According to r2SCAN+U, Mg7NiSi4O16 (space group P-1) (at 600 K) has a median heat-carrier MFP of 12 nm, a median group velocity v_g of the heat carriers of 4.5 km/s and a thermal-conductivity-weighted median phonon lifetime of 2.7 ps.

At the DFT (r2SCAN) level, AgIn(SeO4)2 (space group C2/m) (at 300 K) shows a median heat-carrier MFP of 3.0 nm, a median group velocity v_g of the heat carriers of 1.7 km/s and a thermal-conductivity-weighted median phonon lifetime of 1.8 ps.